Calculated properties

## Al₃Sc₄Si (Pmm2)
DFT-r2SCAN results
electric field gradient Vzz at Si: -0.69 ×10²¹ V/m²
Si quadrupolar asymmetry parameter ηQ: 0.43

## InAgMg₂ (Pmm2)
DFT-r2SCAN results
450 nm reflectance: 76 %
550 nm reflectance: 77 %
633 nm reflectance: 78 %
650 nm reflectance: 79 %

## SrBa₂O₃ (Immm)
DFT-r2SCAN results
nearest-neighbour Sr–O distance: 2.61 Å
nearest-neighbour Ba–O distance: 2.70 Å

## WO₅Se (Cc)
DFT-r2SCAN results
V/N: 13.9 Å³ per atom